Crystal, Space group, Method, Density of states N(E) averaged over approximately EF ± 0.2 eV [states/eV per atom], Average band velocity magnitude at EF [10⁵ m/s], Relative energy E_rel (reference: Cmcm structure) [meV per atom]
YGe, F4̄3m, vdW-DF3-opt1, 1.710, 2.045, 1062